Compound	Symmetry	System	Method	Wavenumber of the lowest-lying optical phonon at the Brillouin zone centre (negative if imaginary) [cm^-1]
TiO2	P3221	-	PBE	-26.77
CdZnSeTe	Pmm2	biaxial ε_∥ = +1%, (001) plane	LDA	47.53